Computed values

We ran LAK on 3C-SiC [F-43m, #216] and found that its bulk modulus K is 220 GPa. As measured, it has a bulk modulus of 224 GPa (β (cubic)).
When B2 O3 [R-3c, #167] (biaxially strained by +3% in the (0001) plane) is calculated with r2SCAN+rVV10 (remark: doubtful), the directional harmonic mean hole mass ⟨1/m_h*⟩⁻¹ is 2.009 mₑ.
We ran DFT (r2SCAN) on Ag1 Al1 Cu1 [Imm2, #44] and found that its average DOS within approximately ±0.2 eV of the Fermi level is 0.215 states/eV per atom and its ⟨v_F⟩ is 11.58 10⁵ m/s.
We ran DFT-LDA on B1 C3 Co1 Sc3 [Cm, #8] (under uniaxial strain of -0.75% in the [100] direction) and found that its atomic volume is 11 Å³ per atom.
When Al1 Co8 Mo2 Ti1 [P3m1, #156] is calculated with SevenNet-l3i5 (machine-learned potential), the bulk modulus K is 218 GPa.
We ran DFT (r2SCAN) on diopside (CaMgSi2O6) [C2/c] and found that its ⟨d⟩ from the Mg site to its 6 NNs is 2.078 Å.
We ran DFT (PBE) on N2 Nb1 Ta1 [Pmmn, #59] (under an applied pressure of 5 GPa) and found that its average DOS within approximately ±0.2 eV of the Fermi level is 0.420 states/eV per atom.
We ran GFN1-xTB (tight binding) on CuPt-ordered Ga2PAs and found that its atomic volume is 23 Å³ per atom.
We ran DFT (PBEsol) on FeAs [Fm-3m] (remark: not the ground state; doubtful) and found that its magnetic moment per atom is 1.0 Bohr magnetons per atom.
When Ga1 In1 O4 Zn1 [R3m, #160] (biaxially strained by -2% in the (0001) plane) is calculated with MACE-MPA-0 (machine-learned potential), the atomic volume is 12 Å³ per atom.
We ran DFT-LDA on Al1 Ga2 N3 [P3m1, #156] and found that its CBM effective mass is 0.22 mₑ.
We ran GW (G0W0@PBE) on Al5 In1 N6 [P31m, #157] and found that its calculated minimum direct energy gap is 4.212 eV.
We ran rev-vdW-DF2 on Mo2 Se7 Te1 W2 [Pm, #6] and found that its directional harmonic mean hole mass ⟨1/m_h*⟩⁻¹ is 1.005 mₑ.
We ran SevenNet-l3i5 (machine-learned potential) on Si8 V3 Zr1 [C222, #21] and found that its bulk modulus K is 161 GPa.
When La1 Nb1 O6 Sr2 [I4/m, #87] is calculated with MACE-MPA-0 (machine-learned potential), the lowest optical phonon frequency at Γ (imaginary shown as negative) is -128.6 1/cm.
When SnSi4CGe4 [R3m] (at 4 GPa) is calculated with GFN1-xTB (tight binding), the atomic volume is 20 Å³ per atom.